formula  space group  method  volume [Å³/atom]
Al3Ni4Mn  No. 229  r²SCAN  11.8